Simulation summary

| Crystal | Space group | Case | Theory | Result |
|---|---|---|---|---|
| hexagonal Laves phase HfAl₂ | - | (0001)-plane biaxial strain: +0.8% | PET-MAD-S 1.6 (machine-learned potential) | energy relative to the unstrained structure 1.750 meV atom⁻¹; average in-plane stress (tensile positive) 2.036 GPa |
| GeSnO2 | P4mm | on the lattice of CdSnO2 | MS2 | calculated energy gap 1.34 eV |